Simulation summary

According to r²SCAN+SOC, hexagonal RhB (remark: The undoped crystal's own electrons and holes change the coefficient by 10 μV/K or more up to 10²¹ per cm³ at 300 K, up to 10²¹ at 600 K and up to 10²¹ at 900 K, and the second set's often at heavier doping and lower temperature too. Those values hang on the overlap, and on giving electrons and holes the same relaxation time. r2SCAN can close a real gap. HSE06 gives these bands no gap) has a undoped carriers of each sign (300 K) of 3e+21 per cm³, a undoped carriers of each sign (600 K) of 3e+21 per cm³ and a undoped carriers of each sign (900 K) of 3.1e+21 per cm³.
At the HSE06+SOC level, hexagonal AuLuSi (space group P$\bar{6}$m2, hexagonal) shows a undoped carriers of each sign (300 K) of 4.3e+20 per cm³, a undoped carriers of each sign (600 K) of 4.6e+20 per cm³ and a undoped carriers of each sign (900 K) of 5.1e+20 per cm³.
According to r²SCAN+SOC, rhombohedral SiP$_{2}$Se$_{6}$ (space group R3, rhombohedral) (remark: The undoped crystal's own electrons and holes change the coefficient by 10 μV/K or more up to 10¹⁸ per cm³ at 900 K, and the second set's often at heavier doping and lower temperature too. Those values hang on the gap, and on giving electrons and holes the same relaxation time. r2SCAN usually makes a gap too narrow. HSE06 gives these bands a gap of 1.72 eV) has a undoped carriers of each sign (900 K) of 6.5e+16 per cm³.
At the HSE06+SOC level, monoclinic Pd$_{4}$TiZrHfAs$_{4}$ (space group Pm, monoclinic) shows a undoped carriers of each sign (300 K) of 1.5e+20 per cm³, a undoped carriers of each sign (600 K) of 2e+20 per cm³ and a undoped carriers of each sign (900 K) of 2.9e+20 per cm³.
According to r²SCAN+SOC, monoclinic Bi$_{4}$Te$_{5}$Se (space group C2/m, monoclinic) (remark: The undoped crystal's own electrons and holes change the coefficient by 10 μV/K or more up to 10²¹ per cm³ at 300 K, up to 10²¹ at 600 K and up to 10²¹ at 900 K, and the second set's often at heavier doping and lower temperature too. Those values, of which some even have their sign reversed, hang on the overlap, and on giving electrons and holes the same relaxation time. r2SCAN can close a real gap. HSE06 gives these bands no gap) has a undoped carriers of each sign (300 K) of 2.2e+20 per cm³, a undoped carriers of each sign (600 K) of 3e+20 per cm³ and a undoped carriers of each sign (900 K) of 4.1e+20 per cm³.
At the HSE06+SOC level, cubic GaY$_{3}$C (space group Pm$\bar{3}$m, cubic) shows a undoped carriers of each sign (300 K) of 6.6e+19 per cm³, a undoped carriers of each sign (600 K) of 1e+20 per cm³ and a undoped carriers of each sign (900 K) of 1.7e+20 per cm³.
According to r²SCAN+SOC, Bi3InTe6 (space group R3m) (remark: The undoped crystal's own electrons and holes change the coefficient by 10 μV/K or more up to 10¹⁹ per cm³ at 300 K, up to 10²⁰ at 600 K and up to 10²⁰ at 900 K, and the second set's often at heavier doping and lower temperature too. Those values, of which some even have their sign reversed, hang on the gap, and on giving electrons and holes the same relaxation time. r2SCAN usually makes a gap too narrow. HSE06 gives these bands a gap of 0.03 eV) has a undoped carriers of each sign (300 K) of 3.2e+18 per cm³, a undoped carriers of each sign (600 K) of 1.3e+19 per cm³ and a undoped carriers of each sign (900 K) of 3.8e+19 per cm³.
According to r²SCAN+SOC, wurtzite CdO (remark: The undoped crystal's own electrons and holes change the coefficient by 10 μV/K or more up to 10¹⁹ per cm³ at 300 K, up to 10²⁰ at 600 K and up to 10²⁰ at 900 K, and the second set's often at heavier doping and lower temperature too. Those values, of which some even have their sign reversed, hang on the gap, and on giving electrons and holes the same relaxation time. r2SCAN usually makes a gap too narrow. HSE06 gives these bands a gap of 1.10 eV) has a undoped carriers of each sign (300 K) of 2.2e+17 per cm³, a undoped carriers of each sign (600 K) of 3.3e+18 per cm³ and a undoped carriers of each sign (900 K) of 1.2e+19 per cm³.
At the r²SCAN+SOC level, Sr2ZnSbP (space group Cmc21) (remark: The undoped crystal's own electrons and holes change the coefficient by 10 μV/K or more up to 10¹⁸ per cm³ at 600 K and up to 10¹⁹ at 900 K, and the second set's often at heavier doping and lower temperature too. Those values hang on the gap, and on giving electrons and holes the same relaxation time. r2SCAN usually makes a gap too narrow. HSE06 gives these bands a gap of 0.62 eV) shows a undoped carriers of each sign (300 K) of 1.2e+16 per cm³, a undoped carriers of each sign (600 K) of 1.1e+18 per cm³ and a undoped carriers of each sign (900 K) of 6.1e+18 per cm³.
At the r²SCAN+SOC level, SrYCuSe2S (space group Cmcm) shows a undoped carriers of each sign (900 K) of 2.3e+16 per cm³.
At the HSE06+SOC level, SrCd2As2 (space group P-3m1) shows a undoped carriers of each sign (600 K) of 2.1e+15 per cm³ and a undoped carriers of each sign (900 K) of 7.7e+16 per cm³.
According to r²SCAN+SOC, orthorhombic SnHgS (space group Cmcm, orthorhombic) (remark: The undoped crystal's own electrons and holes change the coefficient by 10 μV/K or more up to 10²⁰ per cm³ at 300 K, up to 10²⁰ at 600 K and up to 10²⁰ at 900 K, and the second set's often at heavier doping and lower temperature too. Those values, of which some even have their sign reversed, hang on the overlap, and on giving electrons and holes the same relaxation time. r2SCAN can close a real gap. HSE06 gives these bands no gap) has a undoped carriers of each sign (300 K) of 1.3e+20 per cm³, a undoped carriers of each sign (600 K) of 1.6e+20 per cm³ and a undoped carriers of each sign (900 K) of 2e+20 per cm³.